Compound	Case	Functional	Remark	Average binding energy per atom of the supported cluster, free-atom reference (positive = bound) [eV]
a 4-atom Ru cluster on a free monolayer of MoS2, with one top S in 16 missing	lowest form found, unreacted with the surface	HSE06+D3(BJ)//r2SCAN+rVV10	the same calculation in r2SCAN+rVV10 missed its lab check; rests on an intact structure that is metastable against reacting with the surface	3.90
Sn_2 on unpassivated Si(100) p(2×2) (buckled-dimer reconstruction)	lowest-lying isomer found, unreacted with the support	HSE06+D3(BJ)//r2SCAN+rVV10	the same calculation in r2SCAN+rVV10 missed its lab check; the program warned about an electronic state	3.73